CuPd5Se8 in F-43m / r2SCAN meta-GGA / color coordinate L* 80 / color coordinate a* 0.00 / b* value 1 / C* value in CIELAB color space 1